[r2SCAN+D3(BJ)] Ga6InAlAs8 [Pm] (remark: doubtful: it includes the strain energy of another functional's geometry): E_mix (ref. InGa3As4 and AlGa3As4, both R3m) = -1.823 meV per atom